Computed values

compound  symmetry  case  theory  remark  result
intermetallic SrIn4  I4/mmm  -  DFT (PBEsol)  -  unscreened plasma energy averaged over polarisation directions 4.168 eV; basal-plane Drude plasma energy ħω_p 4.736 eV; unscreened plasma frequency along c 2.692 eV; direction-averaged resistivity scaling figure of merit (ρ_0λ) 27.73 10⁻¹⁶ Ω m²; in-plane ρ_0 × λ (⊥ c) 22.11 10⁻¹⁶ Ω m²; ρ × λ parallel to the c axis 56.33 10⁻¹⁶ Ω m²
Sc3InB  Pm-3m  on the lattice of Sc3InN  DFT (PBEsol)  -  unscreened plasma energy averaged over polarisation directions 2.926 eV; direction-averaged resistivity scaling figure of merit (ρ_0λ) 14.61 10⁻¹⁶ Ω m²; ν (Hill average) 0.279; v_L (polycrystal) 6.717 km s⁻¹; transverse sound velocity v_t of the polycrystalline aggregate 3.721 km s⁻¹; elastic Debye temperature θ_D 477.5 K
TiC2 (titanium dicarbide)  P6/mmm  in the TiB2 lattice  DFT (PBE)  doubtful  unscreened plasma energy averaged over polarisation directions 7.648 eV; basal-plane Drude plasma energy ħω_p 7.773 eV; unscreened plasma frequency along c 7.391 eV
intermetallic LaIn3  Pm-3m  -  DFT (PBE)  -  unscreened plasma energy averaged over polarisation directions 5.635 eV; direction-averaged resistivity scaling figure of merit (ρ_0λ) 12.25 10⁻¹⁶ Ω m²
YPb3  Pm-3m  -  DFT (PBEsol)  doubtful  unscreened plasma energy averaged over polarisation directions 6.827 eV
V2C (divanadium carbide)  P-3m1  -  DFT (PBE)  doubtful  unscreened plasma energy averaged over polarisation directions 2.328 eV; basal-plane Drude plasma energy ħω_p 2.314 eV; unscreened plasma frequency along c 2.354 eV; ρ × λ parallel to the c axis 24.21 10⁻¹⁶ Ω m²
intermetallic MoNb  P4/mmm  -  WC  -  unscreened plasma energy averaged over polarisation directions 8.147 eV; basal-plane Drude plasma energy ħω_p 8.017 eV; unscreened plasma frequency along c 8.401 eV; direction-averaged resistivity scaling figure of merit (ρ_0λ) 6.104 10⁻¹⁶ Ω m²; in-plane ρ_0 × λ (⊥ c) 6.290 10⁻¹⁶ Ω m²; ρ × λ parallel to the c axis 5.764 10⁻¹⁶ Ω m²